Computed values

Cl segregated at the Σ5 (310)[001] symmetric tilt grain boundary in bcc Mo, Mo-site substitution, d = 1.6 Å from the GB plane, GB area per solute 0.78 nm²; r²SCAN (remark: this method missed its lab check); E_seg relative to a substitutional site in bulk Mo (negative if bound): -1.34 eV